r2SCAN run on Mn2CaSi2C (P4/mmm, no. 123) finished: average Bader charge of Ca = 1.38 e, average Bader charge of Mn = 0.65 e, average Bader charge of Si = -0.69 e, average Bader charge of C = -1.31 e
r²SCAN+rVV10 run on Sn3Se2S2 (C2/m, no. 12) finished: average Bader charge of Sn = 1.15 e, average Bader charge of Se = -0.75 e, average Bader charge of S = -0.98 e